With DFT (r2SCAN), we obtain for PbBiFeTiO6 [R3] (start: r²SCAN) a band gap of the r2SCAN starting point for G0W0 of 1.92 eV.